Calculated properties

| formula | case | method | Si(central)–F(leaving) Wiberg index | charge of the central Si in Knizia's intrinsic atomic orbital scheme [e] | IAO charge q(F) of the leaving atom [e] |
|---|---|---|---|---|---|
| intermediate in the aqueous cleavage of the Si-F bond of Si(OSiH3)3-F (a cluster model of fluorinated SiO2) by H3PO4 | 3 further explicit waters, etchant at 1 mol/L, associative path; at this point: adduct | ωB97M-V/SMD//B3LYP-D4 | 0.45 | 1.90 | -0.61 |
| first intermediate in the aqueous cleavage of the Si-F bond of Si(OSiH3)(OH)2-F (a cluster model of fluorinated SiO2) by water | 3 further explicit waters, in pure water, associative path; at this point: adduct | ωB97M-V/SMD//B3LYP-D4 | 0.50 | 1.92 | -0.64 |